Formula, System, Functional, Remark, Reaction entropy at 298 K and 1 bar [J/(mol K)], Zero-point contribution to the reaction enthalpy [kJ/mol]
gas-phase reaction CH3C(O)OH + Si(O)(OSiH3)2 → Si(OH)(OSiH3)2(OC(O)(CH3)), "second reactant: a molecular model of a silanone, which is an Si=O; surface modeled: silica", ωB97X-D3(BJ), -, -174.7, 5.7
the gas-phase ligand exchange Mo(CH2CHCH2)Cp(CO)2 + AlCl3 → Mo(CH2CHCH2)Cl(CO)2 + AlCpCl2, -, ωB97X-D3(BJ), -, 40.3, -3.3
bimolecular oxidative-addition reaction between NiCl2(g) and H2(g) producing NiH2Cl2(g), -, ωB97X-D3(BJ), "a species has a lower, rearranged form; a species is a high-lying quintet, not what would really form", -70.1, -10.5
the gas-phase protolysis Ir(acac)(CO)2 + HCOOH → Ir(HCOO)(CO)2 + Hacac, "Hacac: acetylacetone (enol), acac: acetylacetonate", ωB97X-D3(BJ), -, 14.0, -0.2
gas-phase reaction WF6 + SiCl(OSiH3)3 → WClF5 + SiF(OSiH3)3, second reactant: a molecular model of a chloride; surface modeled: silica, ωB97X-D3(BJ), -, -3.9, 1.3
gas-phase oxidative addition of HI to Ru(dmbd)(CO)2 to give RuH(dmbd)I(CO)2, "dmbd: 2,3-dimethylbutadiene", ωB97X-D3(BJ), "a species has a lower, rearranged form; the path may end in a higher isomer of the product", -164.1, 12.9
bimolecular oxidative-addition reaction between Ru(C6H6)(g) and CH3CH2I(g) producing Ru(C2H5)(C6H6)I(g), -, ωB97X-D3(BJ) (ωB97X-V for some structures), -, -184.6, 7.5
gas-phase oxidative addition Rh(EtCp) + Si2H6 → Rh(EtCp)(SiH3)2, -, ωB97X-D3(BJ), "a species has a lower, rearranged form", -189.9, 9.4
gas-phase reaction HCl + cyclo[OSiH2OSiH2OSiH2OSiH2] → HOSiH2OSiH2OSiH2OSiH2Cl, second reactant: a molecular model of a siloxane ring of four Si; surface modeled: silica, ωB97X-D3(BJ), -, -120.7, 12.1
the gas-phase oxidative addition WCp2 + SiH2Cl2 → WH(SiHCl2)Cp2, -, ωB97X-D3(BJ), -, -195.2, 12.6
abstraction reaction RhCl(CO)2 + CH3 → Rh(CO)2 + CH3Cl in the gas phase, -, ωB97X-D3(BJ), -, -2.9, 14.6
bimolecular oxidative-addition reaction between Mo(CO)5(g) and SiH4(g) producing MoH(SiH3)(CO)5(g), -, ωB97X-D3(BJ), "a species has a lower, rearranged form", -128.6, 2.6